DFT results

AlSnO3 (space group P-31m) by HSE → theoretical minimum direct band gap 3.47 eV